DFT results

Calculations on ordered Hf0.5Zr0.5O2 (space group Cmmm, no. 65) with r²SCAN yield a volume of 12.7 Å^3/atom.
With BLYP, we obtain for Pb5NiHf (space group P4/mmm, no. 123) a DOS near EF (about ±0.2 eV) of 0.680 states/eV per atom.